First-principles data

According to DD-RSH-CAM, Ru replacing Sc in C-type Sc2O3 (on the 8a site with 6 O neighbours at a mean 2.12 Å) (remark: less sure for a partly filled d or f shell; a charge may not be stable; an unsure finite-size correction; the host's gap may be too wide) has a transition level ε(5−/4−) measured from the VBM of 7.14 eV and a transition level ε(5−/4−) measured down from the CBM of 0.14 eV.
At the r²SCAN+rVV10 level, a single F atom adsorbed on a suspended 2H-WTe2 monolayer (remark: one charge is never the lowest in HSE06 (negative U); such values missed their lab check) shows a transition level ε(0/+) measured from the VBM of 0.25 eV, a transition level ε(0/+) measured down from the CBM of 0.93 eV, an ε(+1/0) vs. vacuum of -4.63 eV, a transition level ε(−/0) measured from the VBM of 0.36 eV, a transition level ε(−/0) measured down from the CBM of 0.82 eV and an ε(0/-1) vs. vacuum of -4.52 eV.
At the HSE06 level, Ni on Al's site in Al2SbAs (space group P-4m2) (an ordered alloy) (remark: spin-orbit coupling matters here, and is left out; less sure for a partly filled d or f shell; this method missed its lab check) shows a transition level ε(−/0) measured from the VBM of 0.35 eV and a transition level ε(−/0) measured down from the CBM of 0.99 eV.
At the HSE06 + a hydrogenic model with r²SCAN's band mass level, Se replacing Sb in cubic Al8SbAs7 (space group F-43m, No. 216) (an ordered alloy) (remark: this method missed its lab check) shows a transition level ε(0/+) measured from the VBM of 1.63 eV and a transition level ε(0/+) measured down from the CBM of 0.03 eV.
According to DD-r²SCAN, Zn replacing Ge in rutile GeO2 (space group P4_2/mnm, No. 136) (net spin 1 μB at charge -1 and 0 μB at charge -2) has a transition level ε(2−/−) measured from the VBM of 1.46 eV and a transition level ε(2−/−) measured down from the CBM of 3.54 eV.
At the r²SCAN+rVV10 with HSE06 band edges level, interstitial Co in tetragonal GaAlSb2 (space group P-4m2, No. 115) (an ordered alloy) (remark: a lower state may be missing; spin-orbit coupling matters here, and is left out; less sure for a partly filled d or f shell) shows a transition level ε(0/+) measured from the VBM of 0.99 eV and a transition level ε(0/+) measured down from the CBM of 0.10 eV.
At the HSE06 level, Si on C's site next to interstitial F in 4H-SiC (space group P63mc) (on the hexagonal site of C, net spin 0 μB at charge +1 and 1 μB at charge 0, in a metastable form at charge +1) (remark: one charge is never the lowest (negative U)) shows a transition level ε(0/+) measured from the VBM of 1.88 eV and a transition level ε(0/+) measured down from the CBM of 1.26 eV.
According to HSE06, free-standing hexagonal BN monolayer with one N atom replaced by Nb (remark: the same atoms are lower as another defect; such values missed their lab check) has a transition level ε(0/+) measured from the VBM of 1.76 eV, an ε(+1/0) vs. vacuum of -4.81 eV, a transition level ε(−/0) measured from the VBM of 4.32 eV and an ε(0/-1) vs. vacuum of -2.25 eV.
According to HSE06, interstitial W in normal spinel MgAl2O4 (remark: a lower state may be missing; spin-orbit coupling matters here, and is left out; less sure for a partly filled d or f shell; the host's gap may be too narrow; this method missed its lab check) has a transition level ε(3+/4+) measured from the VBM of 2.71 eV, a transition level ε(3+/4+) measured down from the CBM of 4.47 eV, a transition level ε(2+/3+) measured from the VBM of 4.71 eV, a transition level ε(2+/3+) measured down from the CBM of 2.47 eV, a transition level ε(−/0) measured from the VBM of 6.40 eV and a transition level ε(−/0) measured down from the CBM of 0.78 eV.
At the HSE06 level, Bi replacing S in CdI2-type HfS2 (remark: spin-orbit coupling matters here, and is left out; not checked against measurements) shows a transition level ε(+/3+) measured from the VBM of 0.94 eV and a transition level ε(+/3+) measured down from the CBM of 0.93 eV.
According to DD-r²SCAN, Se on O's site in β-Ga2O3 (space group C2/m) (on the O site with 3 Ga neighbours at a mean 1.91 Å, net spin 0 μB at charge +2 and 1 μB at charge +1) (remark: one charge is never the lowest (negative U)) has a transition level ε(+/2+) measured from the VBM of 2.52 eV and a transition level ε(+/2+) measured down from the CBM of 3.02 eV.
According to r²SCAN with HSE06 band edges + a polaron self-interaction correction, B replacing O in B-Ta2O5 (on the 8f site with 2 Ta neighbours at a mean 1.92 Å) (remark: the host's gap is unsure) has a transition level ε(0/3+) measured from the VBM of 4.00 eV and a transition level ε(0/3+) measured down from the CBM of 0.74 eV.